Calculations on BaAc2PtO5 (P4/mbm) (element: Ba) with r²SCAN, harmonic yield a square root of the one-axis MSD of barium atoms at 298 K calculated with the r²SCAN functional of 0.132 Å. With r²SCAN, harmonic, we obtain for Cs3BaSbTe (P3m1) (element: Ba) a square root of the one-axis MSD of barium atoms at 298 K calculated with the r²SCAN functional of 0.172 Å. Calculations on CaFe2O4-type La2BaO4 (element: Ba) with r²SCAN, harmonic yield a square root of the one-axis MSD of barium atoms at 298 K calculated with the r²SCAN functional of 0.095 Å.